We ran PET-OMat-S (machine-learned potential) on a neutral Al antisite on the In site in In₂GaAlN₄ in P4̄2m (32-atom cell, from the pure elements) and found that its E_f is -2.80 eV.
When a neutral Pb-site vacancy (next to 3 S and 3 Se) in Pb₃SSe₂ in P2₁/m (24-atom cell, from the pure elements) is calculated with WC (remark: doubtful: it includes the strain energy of another functional's geometry), the E_f is 2.38 eV.
We ran r²SCAN+D3(BJ)-ATM on a neutral Sn-site vacancy in Cu₃Sn in I4/mmm (32-atom cell, Sn-rich) (remark: doubtful) and found that its E_f is 1.05 eV.
When a neutral La-site vacancy (next to 3 N and 3 O) in La₆CN₂O₃ in C2/m (36-atom cell, from the pure elements) is calculated with r2SCAN, the E_f is 2.76 eV.
We ran HSE06 on a neutral Hf antisite on the Mg site (13-fold site) in Mg₂Hf₂Pt₃ in R3m (28-atom cell, from the pure elements) (remark: doubtful: it includes the strain energy of another functional's geometry) and found that its E_f is 0.73 eV.
When a neutral Sc-on-Pt antisite (site 2 of 4) in Ca2ScPt7P3 in I-4m2 (26-atom cell, from the pure elements) is calculated with PET-OMat-S (machine-learned potential), the E_f is 0.62 eV.
We ran PBEsol on the neutral He interstitial in MgIn₄Ga₄ in I4/mmm (27-atom cell, from the pure elements) and found that its E_f is 2.32 eV.
We ran r2SCAN on a neutral B interstitial in Zr2Ti3N5 in Immm (50-atom cell, from the pure elements) and found that its E_f is 3.80 eV.